Simulation summary

According to r2SCAN+rVV10 on rescaled r2SCAN geometries, P at a vacancy trap on the Si sublattice of hexagonal NbSi2 (space group P6222, hexagonal) (remark: not checked against measurements) has a base-10 logarithm of the number of vacancies per host atom needed to bind half of the phosphorus atoms at 100 °C of -77.8, a base-10 logarithm of the number of vacancies per host atom needed to bind half of the phosphorus atoms at 400 °C of -43.5 and a base-10 logarithm of the number of vacancies per host atom needed to bind half of the phosphorus atoms at 800 °C of -27.6.